{"compound": "Ca3NiCu3", "space_group": "C2/m", "method": "r²SCAN", "states at the Fermi level per eV per atom of its element (Ca 3d)": 0.35, "states at the Fermi level per eV per atom of its element (Ni 3d)": 0.48, "states at the Fermi level per eV per atom of its element (Cu 3d)": 0.071}
{"compound": "Ce3CBi", "space_group": "Pm-3m", "method": "r²SCAN", "states at the Fermi level per eV per atom of its element (Ce 5d)": 0.68, "states at the Fermi level per eV per atom of its element (Ce 4f)": 1.60, "states at the Fermi level per eV per atom of its element (C 2p)": 0.069, "states at the Fermi level per eV per atom of its element (Bi 6s)": 0.015, "states at the Fermi level per eV per atom of its element (Bi 6p)": 0.15}
{"compound": "ThSi2", "space_group": "I41/amd", "method": "r²SCAN", "states at the Fermi level per eV per atom of its element (Th 6d)": 0.53, "states at the Fermi level per eV per atom of its element (Th 5f)": 0.57, "states at the Fermi level per eV per atom of its element (Si 3p)": 0.27}
{"compound": "La5Ru2Te2", "space_group": "#64", "method": "r2SCAN+rVV10", "states at the Fermi level per eV per atom of its element (La 5d)": 0.87, "states at the Fermi level per eV per atom of its element (La 4f)": 0.096, "states at the Fermi level per eV per atom of its element (Ru 4d)": 0.40, "states at the Fermi level per eV per atom of its element (Te 5s)": 0.017, "states at the Fermi level per eV per atom of its element (Te 5p)": 0.12}
{"compound": "PdAu2Sn3", "space_group": "#167", "method": "r²SCAN", "states at the Fermi level per eV per atom of its element (Pd 4d)": 0.18, "states at the Fermi level per eV per atom of its element (Au 5d)": 0.084, "states at the Fermi level per eV per atom of its element (Sn 5s)": 0.095, "states at the Fermi level per eV per atom of its element (Sn 5p)": 0.39}
{"compound": "YMnRuSi2", "space_group": "#119", "method": "r²SCAN", "states at the Fermi level per eV per atom of its element (Y 4d)": 0.30, "states at the Fermi level per eV per atom of its element (Mn 3d)": 0.23, "states at the Fermi level per eV per atom of its element (Ru 4d)": 0.39, "states at the Fermi level per eV per atom of its element (Si 3p)": 0.11}
{"compound": "Zr6TaIn5", "space_group": "#65", "method": "r²SCAN", "states at the Fermi level per eV per atom of its element (Zr 4d)": 0.86, "states at the Fermi level per eV per atom of its element (Ta 5d)": 0.70, "states at the Fermi level per eV per atom of its element (In 5s)": 0.021, "states at the Fermi level per eV per atom of its element (In 5p)": 0.21}
{"compound": "Ca5MgCu", "space_group": "P4/mmm", "method": "r²SCAN", "states at the Fermi level per eV per atom of its element (Ca 3d)": 0.81, "states at the Fermi level per eV per atom of its element (Cu 3d)": 0.039}
{"compound": "LaNiCuZn2", "space_group": "#44", "method": "r²SCAN", "states at the Fermi level per eV per atom of its element (La 5d)": 0.74, "states at the Fermi level per eV per atom of its element (La 4f)": 0.10, "states at the Fermi level per eV per atom of its element (Ni 3d)": 0.41, "states at the Fermi level per eV per atom of its element (Cu 3d)": 0.083, "states at the Fermi level per eV per atom of its element (Zn 3d)": 0.009}
{"compound": "Th4Sb3N4", "space_group": "#38", "method": "r²SCAN", "states at the Fermi level per eV per atom of its element (Th 6d)": 0.042, "states at the Fermi level per eV per atom of its element (Th 5f)": 0.033, "states at the Fermi level per eV per atom of its element (Sb 5s)": 0.012, "states at the Fermi level per eV per atom of its element (Sb 5p)": 0.34, "states at the Fermi level per eV per atom of its element (N 2p)": 0.017}
{"compound": "La2Ni4SnP3", "space_group": "#115", "method": "r²SCAN", "states at the Fermi level per eV per atom of its element (La 5d)": 0.47, "states at the Fermi level per eV per atom of its element (La 4f)": 0.099, "states at the Fermi level per eV per atom of its element (Ni 3d)": 0.68, "states at the Fermi level per eV per atom of its element (Sn 5s)": 0.11, "states at the Fermi level per eV per atom of its element (Sn 5p)": 0.26, "states at the Fermi level per eV per atom of its element (P 3p)": 0.37}
{"compound": "GdY2PdPt2In3", "space_group": "#38", "method": "r²SCAN", "states at the Fermi level per eV per atom of its element (Gd 5d)": 0.88, "states at the Fermi level per eV per atom of its element (Gd 4f)": 0.049, "states at the Fermi level per eV per atom of its element (Y 4d)": 0.90, "states at the Fermi level per eV per atom of its element (Pd 4d)": 0.20, "states at the Fermi level per eV per atom of its element (Pt 5d)": 0.19, "states at the Fermi level per eV per atom of its element (In 5s)": 0.031}
{"compound": "Ca2RhAgC", "space_group": "P4/mmm", "method": "r²SCAN", "states at the Fermi level per eV per atom of its element (Ca 3d)": 0.27, "states at the Fermi level per eV per atom of its element (Rh 4d)": 0.34, "states at the Fermi level per eV per atom of its element (Ag 4d)": 0.022, "states at the Fermi level per eV per atom of its element (C 2p)": 0.30}
{"compound": "Zr3PdPt2In2Al", "space_group": "#38", "method": "r²SCAN", "states at the Fermi level per eV per atom of its element (Zr 4d)": 0.44, "states at the Fermi level per eV per atom of its element (Pd 4d)": 0.068, "states at the Fermi level per eV per atom of its element (Pt 5d)": 0.14, "states at the Fermi level per eV per atom of its element (In 5s)": 0.016, "states at the Fermi level per eV per atom of its element (In 5p)": 0.11, "states at the Fermi level per eV per atom of its element (Al 3p)": 0.10}
{"compound": "Y8Bi3Te4Se", "space_group": "#166", "method": "r2SCAN+rVV10", "states at the Fermi level per eV per atom of its element (Y 4d)": 0.59, "states at the Fermi level per eV per atom of its element (Bi 6s)": 0.004, "states at the Fermi level per eV per atom of its element (Bi 6p)": 0.086, "states at the Fermi level per eV per atom of its element (Te 5s)": 0.005, "states at the Fermi level per eV per atom of its element (Te 5p)": 0.062, "states at the Fermi level per eV per atom of its element (Se 4p)": 0.030}
{"compound": "Ba2Zn15Al2", "space_group": "R-3m", "method": "r²SCAN", "states at the Fermi level per eV per atom of its element (Ba 5d)": 0.48, "states at the Fermi level per eV per atom of its element (Zn 3d)": 0.005, "states at the Fermi level per eV per atom of its element (Al 3p)": 0.19}